Ti6W5Al in Immm (+3% uniaxial strain along [100]) was studied in GGA-PBEsol, where its atomic volume equals 15.8 Å3/atom.

Within PET-OMat-S (machine-learned potential), FeCdRbCsH$_{6}$ in P3m1, #156 is found to have an atomic volume of 17.2 Å3/atom.